First-principles data

Sc$_2$WRu$_5$B$_2$ in P4/mbm, #127 by r²SCAN → formation energy -0.57 eV/atom
W$_2$MoGeSi$_5$ in Cmmm, #65 by r²SCAN → formation energy -0.28 eV/atom